{"compound": "triclinic UK2As2Se6", "space_group": "P-1", "method": "r²SCAN+rVV10", "average net Bader charge per K atom [e]": 0.81, "average net Bader charge per U atom [e]": 1.99, "average net Bader charge per As atom [e]": 0.66, "average net Bader charge per Se atom [e]": -0.82}
{"compound": "orthorhombic GaZn2Hf2", "space_group": "Cmmm", "method": "r2SCAN meta-GGA", "average net Bader charge per Hf atom [e]": 1.15, "average net Bader charge per Zn atom [e]": -0.73, "average net Bader charge per Ga atom [e]": -0.83}
{"compound": "hexagonal Bi3Ba5", "space_group": "P6_3/mcm", "method": "r²SCAN+rVV10", "average net Bader charge per Ba atom [e]": 1.16, "average net Bader charge per Bi atom [e]": -1.84}
{"compound": "hexagonal ZnCoMn4N2", "space_group": "P-6m2", "method": "r2SCAN meta-GGA", "average net Bader charge per Mn atom [e]": 0.92, "average net Bader charge per Co atom [e]": -0.37, "average net Bader charge per Zn atom [e]": -0.27, "average net Bader charge per N atom [e]": -1.51}
{"compound": "orthorhombic LaClF2", "space_group": "Cmcm", "method": "r2SCAN meta-GGA", "average net Bader charge per La atom [e]": 2.33, "average net Bader charge per Cl atom [e]": -0.74, "average net Bader charge per F atom [e]": -0.80}
{"compound": "tetragonal BaSe2", "space_group": "I4_1/amd", "method": "r²SCAN+rVV10", "average net Bader charge per Ba atom [e]": 1.46, "average net Bader charge per Se atom [e]": -0.73}
{"compound": "Sr2Cu3Ga5", "space_group": "P-4m2", "method": "r2SCAN meta-GGA", "average net Bader charge per Sr atom [e]": 1.37, "average net Bader charge per Cu atom [e]": -0.41, "average net Bader charge per Ga atom [e]": -0.30}
{"compound": "rhombohedral Mo4V3", "space_group": "R-3", "method": "r2SCAN meta-GGA", "average net Bader charge per V atom [e]": 0.66, "average net Bader charge per Mo atom [e]": -0.50}
{"compound": "monoclinic Cu11NiCa", "space_group": "C2/m", "method": "r2SCAN meta-GGA", "average net Bader charge per Ca atom [e]": 1.40, "average net Bader charge per Ni atom [e]": -0.26, "average net Bader charge per Cu atom [e]": -0.10}
{"compound": "monoclinic Ni3Ca2Sr2C5", "space_group": "C2/m", "method": "r2SCAN meta-GGA", "average net Bader charge per Sr atom [e]": 1.43, "average net Bader charge per Ca atom [e]": 1.43, "average net Bader charge per Ni atom [e]": -0.21, "average net Bader charge per C atom [e]": -1.02}
{"compound": "monoclinic KW6O22P2", "space_group": "Pm", "method": "r²SCAN+U", "average net Bader charge per K atom [e]": 0.89, "average net Bader charge per W atom [e]": 3.12, "average net Bader charge per P atom [e]": 3.91, "average net Bader charge per O atom [e]": -1.25}
{"compound": "orthorhombic Ni3MoO10Te2", "space_group": "P2_12_12_1", "method": "r²SCAN+U", "average net Bader charge per Ni atom [e]": 1.39, "average net Bader charge per Mo atom [e]": 2.76, "average net Bader charge per Te atom [e]": 2.36, "average net Bader charge per O atom [e]": -1.17}